1. Ge5Si2C (P3m1), -0.75% uniaxial strain along [11-20]: PBEsol computed band-gap energy 0.00 eV
2. trigonal As₂B₂GaN (P3m1): MS2 computed band-gap energy 0.26 eV